Computed values

SrCaMgSi$_{2}$O$_{7}$ in P2$_{1}$; DFT (r2SCAN); effective electron mass at 3° to the a direction 0.51 m₀; m$_{e}$* perpendicular to that axis 0.47 m₀